Calculated properties

compound & symmetry & theory & remark & energy of mixing from CsZn2BO3Cl2 and CsCd2BO3Cl2 in the R32 structure [meV/atom] \\
\hline
CsZnCdBO$_3$Cl$_2$ & R3 & LDA+U & doubtful: it includes the strain energy of another functional's geometry & -1.083 \\